Computed values

Within r2SCAN, Ta5Nb in P2/m (+0.5% biaxial strain in the (001) plane) is found to have a volume of 18.2 Å³ per atom.
Within GFN1-xTB (tight binding), Si3Sn in #31 is found to have a volume of 24.1 Å³ per atom.